- ordered MgSnSe₁.₅Te₀.₅ in Cm, monoclinic: DFT-PBEsol mean nearest-neighbour (NN) distance of magnesium for a coordination number of 6 2.860 Å